At the DFT (PBEsol) level, ordered W0.5Mo0.5Rh (Pmm2, no. 25) shows a calculated band gap of 0.00 eV.